Calculated properties

With DFT (PBE), we obtain for Hf2TiTaN4 in P2/m a ⟨d⟩ from the Ta site to its 6 NNs of 2.217 angstrom.
With DFT (PBE), we obtain for TiZrO4 in Cmmm a heat of formation of -3.2 eV per atom. Measurements on TiZrO4 (Pbcn) find a formation enthalpy of -2024.1 kJ/mol (298 K).
With DFT (PBE), we obtain for TaP in P-6m2 (+2.4% biaxial strain in the (0001) plane) a density of states N(E) averaged over approximately EF ± 0.2 eV of 0.176 states/eV per atom, a mean magnitude of the group velocity on the Fermi surface of 3.977 10⁵ m/s, a strain energy per atom of 16.50 meV/atom and an average in-plane stress (tensile positive) of 6.835 GPa.
Calculations on Sc2TiBiO6 in R3 (+2.4% biaxial strain in the (11-20) plane) with DFT (PBEsol) yield a c of 14.67 angstrom, a density ρ of 5.834 g/cm^3, an average nearest-neighbour interatomic distance of 2.039 angstrom, a d_min(Bi–first shell) of 2.274 angstrom, a maximum distance from Bi to its first-shell neighbors of 2.333 angstrom and a lattice strain Δd/d0 of the (11-20) planes of -2.341 %.
Calculations on Hf2ZrMoN4 in P3m1 (-1% biaxial strain in the (0001) plane) with DFT (PBEsol) yield a density of states N(E) averaged over approximately EF ± 0.2 eV of 0.402 states/eV per atom, a strain energy per atom of 2.914 meV/atom and an average in-plane stress (tensile positive) of -4.412 GPa.
Calculations on Heusler ScNi2In with DFT (PBE) yield a volume of 16 Å³ per atom.
Calculations on MoAg in Cmmm (-2% biaxial strain in the (100) plane) with DFT (PBE) yield a density ρ of 10.35 g/cm^3, an average nearest-neighbour interatomic distance of 2.671 angstrom and a d_min(Ag–first shell) of 2.671 angstrom.
Calculations on PbSi2C3 in Imm2 with DFT (PBEsol) yield a directional harmonic mean hole mass ⟨1/mh*⟩⁻¹ of 0.761 mₑ.